Simulation summary

* Ca2Tl2S2BrCl (Pm, #6): PET-OMat-S (machine-learned potential) (remark: doubtful: it includes the strain energy of another functional's geometry) energy relative to the composition-weighted average of CaTlSCl and CaTlSBr in their R3m forms 0.052 meV per atom
* Ca4Tl4S4BrCl3 (R3m, #160): vdW-DF-C09 (remark: doubtful: it includes the strain energy of another functional's geometry) energy relative to the composition-weighted average of CaTlSCl and CaTlSBr in their R3m forms 0.899 meV per atom